Calculations on gaseous nPrSH (name: 1-propanethiol) with ωB97M-V//ωB97X-D3(BJ) yield an energy change of the cation on relaxation from the neutral geometry of -0.07 eV.
With ωB97X-D3(BJ), we obtain for gaseous SrCl (name: strontium monochloride) a Sr Hirshfeld charge of 0.47 e, a Cl Hirshfeld charge of -0.47 e, an unpaired spin population on strontium from Hirshfeld analysis of 0.98 and an unpaired spin population on chlorine from Hirshfeld analysis of 0.02.
With r2SCAN on r2SCAN+rVV10 geometries, we obtain for a slab model of the monoclinic Hf₀.₅Zr₀.₅O₂ (1̄11) surface (P21/c, free-standing, 6 cation layers) (Hf and Zr in alternate planes, bare, doped with 2 Y for Hf and 1 O vacancy per 44 Å² cell, dopants in the second cation layer) (remark: not checked against measurements; includes a move of the O vacancy to the surface) a solution energy relative to bixbyite Y₂O₃ and monoclinic HfO₂ of 0.253 eV per Y and a doping-induced shift of the dopant-side vacuum level relative to the far-side vacuum level of -0.77 eV.
With RPBE ΔSCF on r2SCAN+rVV10 geometries, we obtain for a C atom (in CH2F; bonded to 2 H and F, and to Si of the surface) of reacted CH2F2 (split into CH2F (on Si) and F (on Si)) on pristine NiSi(010) in the Pnma setting with b as the smallest lattice parameter (surface coverage 0.89 nm⁻²) (remark: its lab check passed, but had no case like this; the thin slab distorts; the surface is metastable, as it has a lower form; other products may be lower) a C 1s core-electron binding energy (CEBE) from EF on a scale anchored to one measured line of 285.44 eV.
With BEEF-vdW on rev-vdW-DF2 geometries, we obtain for an ordered monolayer of the thiol C10H5F17S (R-SH → RS* + H*, R = 1H,1H,2H,2H-perfluorodecyl, H* on a surface anion) on bare monoclinic WO3(001) (1.84 molecules per nm², 1 per cell) (remark: this kind of calculation missed its lab check; such changes were mostly too negative; protons moved, so the layer isn't quite the equation's product) a change in work function after coating, taken as the vacuum-level step with band bending neglected of -0.49 eV.
With HISS, we obtain for interstitial F in amorphous InGaZnO4 (cooled at 3 K/ps) (at a site where it rests at charge -1 as a fluoride ion, with F bonded to Ga at 1.99 Å, In at 2.19 Å, Fermi level at the conduction band minimum, against ½F2) (remark: a learned potential made the glass; not checked against measurements; one site in one model) a defect formation energy E^f[X^q] for q = -1 of -4.13 eV.
With PBE0-D3(BJ)/SMD//B3LYP-D4, we obtain for the aqueous reaction H3PO4 + S(GeH3)(GeH2OH) → P(O)(OH)2(OGeH2OH) + SH(GeH3) (undissociated molecules at 1 mol/L in pure water, no explicit solvent) (remark: checked against only a few measurements) a ΔG_rxn at 25 °C of 8.9 kJ/mol.
Calculations on the band of the rock of CH3 bonded to N (the 2nd highest in wavenumber of 3 such; 2 modes per cell) at the reacting site after the step N-H* + SiMe2(NMe2)2 → N-SiMe(NMe2)2* + CH4 on β-Si3N4(0001) with 6.0 NH2 and 6.0 NH per nm² (1.5 nm² cell) with r2SCAN+rVV10 (remark: such values missed their lab check in r2SCAN+rVV10; the product may have lower forms) yield a harmonic band position averaged over modes with intensities as weights of 1163 1/cm and a ν̃_harm with H replaced by ²H of 932 1/cm.
With a collision-limit estimate on r2SCAN-D4//PBE0-D3(BJ) with Lindemann falloff, we obtain for the gas-phase reaction NbBr3 → NbBr2 + Br (remark: not checked against measurements) a log10 of the upper-bound rate coefficient in s⁻¹ (300 °C, 100 Pa N₂ buffer gas) of -19.3.
With transition-state theory on r2SCAN+rVV10, we obtain for the reaction Ru(tmm)(CO)3 → C7H5O3Ru* + H* (by C-H scission; Ru(tmm)(CO)3 = tricarbonyl(trimethylenemethane)ruthenium) at a full inhibitor layer of CF3COOH (bound by CF3COOH → C2O2F3* + ½ H2; 6.3 per nm²), less one molecule per cell, on bare Ru(0001) (1.57 nm² cell, gas at 10 Pa) (remark: not checked against measurements; from a constrained structure, not a true saddle; the inhibitors move aside, over an unknown barrier; the top may be a constrained point on the way into the layer; with estimated vibrations) a log10(r_net / s⁻¹) per site at 150 °C, competing reactions neglected of -21.7, a log10(r_net / s⁻¹) per site at 250 °C, competing reactions neglected of -17.9 and a log10(r_net / s⁻¹) per site at 350 °C, competing reactions neglected of -15.2.
With r2SCAN with HSE06 band edges, we obtain for Ga-site Au in β-Ga₂O₃ (space group C2/m, monoclinic) (Wyckoff position 4i, 6-fold coordinated by O, average bond length 2.00 Å) (remark: such peaks were too low in GaN) a peak photon energy emitted if hole capture by the 0 charge state is radiative of 1.28 eV.
Calculations on the reaction Si-H* + SiHCl3 → Si-Cl* + SiH2Cl2 on H-covered Si₀.₅Ge₀.₅(100)-(2×1) in which both atoms of every dimer carry one H each (surface cell area 1.22 nm², p = 10 Pa) with transition-state theory on HSE06-D3(BJ)//r2SCAN+rVV10 (remark: r2SCAN+rVV10 missed its lab check on sticking probabilities; one random arrangement of the alloy; with estimated vibrations) yield a decadic logarithm of the rate coefficient in s⁻¹ for reaction out of the adsorbed state at 250 °C of -2.3.
With LDA + Kubo-Greenwood on PBEsol geometries, we obtain for randomly distributed O interstitials in RhSi (space group Pnma, orthorhombic) (defect-to-lattice-site ratio 6.0:100, frozen ions, orientationally averaged) (remark: not checked against measurements; may be somewhat high, as the method gives the perfect crystal a resistivity too; the host has few or slow carriers, so it may be off severalfold; many defects may have changed form on relaxing) a residual resistivity ρ0 of 202 μΩ·cm and a ratio of residual resistivity ρ0 to defect content of 34 μΩ cm per % of sites.
Calculations on the band of the skeletal bend at Hf bonded to three Cl and three O (mixed with the bend of OH bonded to three Hf; antisymmetric Hf-O stretch of O bonded to three Hf; one mode per cell) at the reacting site after the step O-H* + HfCl4 → O-HfCl3* + HCl on hydroxylated m-HfO₂(001) with 7.6 bridging OH/nm² (supercell cross-section 1.1 nm²) with r2SCAN+rVV10 (remark: the product may have lower forms; less sure, as it couples to atoms that were held) yield a fraction of the band's vibrational character from the assigned motion of 24 %.
With ωB97M-V//PBE0-D3(BJ), we obtain for the gas-phase reaction GeF4(PH3) → GeF4 + PH3 (remark: not checked against measurements) a bond-breaking enthalpy at 298 K of 7.9 kJ/mol, a ΔGr at 298 K and 1 bar of -28 kJ/mol, a ΔGr at 500 K and 1 bar of -55 kJ/mol and a ΔGr at 700 K and 1 bar of -80 kJ/mol.
Calculations on gaseous GaMe3(OH2) (name: aquatrimethylgallium) with CCSD(T)//ωB97X-D3(BJ) (remark: not checked against measurements) yield a first vertical ionization energy of 9.18 eV and an AIE of 8.00 eV.
With DFT (PBEsol), we obtain for the Σ83 (735)[11-2] symmetric tilt grain boundary in rock-salt TaC (remark: not checked against measurements) a specific grain boundary energy of 2.539 J m-2.
Calculations on initially bare anatase TiO2(101), after replacing 3.4 O per nm² by 2 Cl each (1.16 nm² cell) with r2SCAN+rVV10 yield a mean net atomic charge (Bader) of added Cl with 2 Ti neighbors of -0.58 e and a mean Cl-Ti bond length for added Cl bonded to 2 Ti of 2.433 angstrom.
Calculations on wurtzite AlN containing 8.33 at.% gallium relative to total cations (0 GPa, Al₄₄Ga₄N₄₈ quasirandom supercell, single configuration) with DFT (r2SCAN) (remark: the same calculation in r2SCAN+rVV10 missed its lab check) yield an in-plane optical dielectric constant (perpendicular to c) of 4.26 and an εzz^∞ (z ∥ c) of 4.45.
Calculations on the gas-phase reaction CoCp(cod) + H2 → CoH(cod) + CpH (cod: 1,5-cyclooctadiene) with ωB97M(2)//PBE0-D3(BJ) (remark: not checked against measurements; far from the other functionals; a ground state's spin is unsure) yield a ΔH_rxn at 298 K of 402.6 kJ/mol.
Calculations on an O atom (bonded to 4 In; 3.82 Å from the defect) at interstitial H (charge +1; as a hydroxyl; nearest metals In at 2.6 Å, Zn at 2.6 Å, In at 2.7 Å, In at 3.1 Å and In at 3.2 Å) in amorphous InZnO_x (In/Zn = 2/1) with LAK on r2SCAN geometries (remark: such values missed their lab check; a learned potential made the glass; includes a lasting rearrangement of the glass; the sign means little, as η is near 1) yield a ¹⁷O quadrupolar coupling constant C_Q of 1.95 MHz.
With DFT (r2SCAN), we obtain for one impact of a neutral 25 eV Ar atom on initially bare Cu(111), after adding 9.1 Cl per nm² (incident along the normal, on a line that passes 0.30 Å from Cu 0.5 Å below the top and 1.30 Å from Cu 2.5 Å below the top, slab at 0 K, at the moment of the greatest force on the projectile) (remark: not checked against measurements; one trajectory, not a mean) an E_pot − E_pot(slab at rest, projectile at ∞) of 16.23 eV.
Calculations on the ligand transfer O* + MoF6 → O-MoF5* + F*, which hands F to a top Mo atom (originally bonded to 6 O) on bare (010) face of alpha-phase MoO₃ (1.29 nm^2 surface supercell) with RPBE//r2SCAN+rVV10 (remark: not checked against measurements; a higher saddle may lie on the way; a lower path may exist; the slab may be too thin) yield an activation barrier relative to the adsorbed state of 1.50 eV, an energy of the transition state relative to the isolated reactants of 1.87 eV, an activation energy of the reverse reaction of 0.30 eV and an Ea,overall (largest rise from any state to a later one) of 1.87 eV.
With r2SCAN ΔSCF, we obtain for an O atom (neighbours Zn at 1.98 Å (which has 4 O), Zn at 1.99 Å (4 O), Zn at 2.06 Å (3 O), In at 2.10 Å (5 O); 2.74 Å from the defect) at an O vacancy (charge 0; the missing O was bonded to 2 In and 2 Zn; nearest metals Zn at 1.6 Å, Zn at 1.8 Å, In at 1.9 Å, In at 2.8 Å and Zn at 2.9 Å) in amorphous In-Zn oxide (In:Zn = 1:3) (remark: not checked against measurements; a learned potential made the glass) a ΔBE(O 1s) relative to the O mean in the defect-free film of 0.21 eV.